First-principles data

We ran r²SCAN on La2Y2BiSb in Imma and found that its mean nearest-neighbour (NN) distance of antimony for a coordination number of 9 is 3.348 angstrom.
When chalcopyrite silver gallium selenide is calculated with r²SCAN, the lattice parameter a is 6.015 angstrom, the c-axis length is 11.00 angstrom, the ρ_calc is 5.600 g/cm³, the average nearest-neighbor distance is 2.480 angstrom and the mean nearest-neighbour (NN) distance of silver for a coordination number of 4 is 2.652 angstrom. Experimentally, it has a = 5.99 Å (298 K) and a density of 5.84 g/cm³ (chalcopyrite, X-ray).